Task: estimate the PBEsol result for Mg6Rh3Sn in P4/mmm.
Answer: phonon-limited resistivity along the most conductive direction at 300 K 10.18 μΩ cm, electrical resistivity anisotropy ratio (max/min) 1.34, phonon contribution to the electrical resistivity at 77 K (Ziman formula) 2.19 μΩ cm, phonon-limited (1/ρ)(dρ/dT) at T = 300 K 0.351 % per K, Drude scattering time τ at 300 K 16.2 fs and unscreened plasma energy ħω_p calculated with the PBEsol functional 5.21 eV

Q: What does r2SCAN+U give for Ag2Ni3Mn3FePt(AsO4)2(PO4)4 in C2?
A: The calculated band gap is 1.95 eV.

Task: estimate the r2SCAN result for ordered Ba0.5Ca0.5Ag5 in P6/mmm.
Answer: minimum over directions of the r2SCAN phonon-limited resistivity ρ at 300 K 8.05 μΩ cm, resistivity anisotropy ρ_max/ρ_min (r2SCAN) 2.63, phonon-limited resistivity at 77 K from the Ziman formula (r2SCAN) 3.02 μΩ cm, r2SCAN phonon-limited TCR at 300 K 0.341 % per K, Drude mean free time of electrons at 300 K from the r2SCAN functional 12.8 fs and intraband plasma energy at the r2SCAN level 5.27 eV

Q: What does PBEsol, on the structure from r2SCAN+U, of the electrons alone, at long wavelengths give for FeTi2NbO8 in Amm2?
A: The index of refraction (GGA-PBEsol) is 2.981 and the Δn (PBEsol) is 0.213.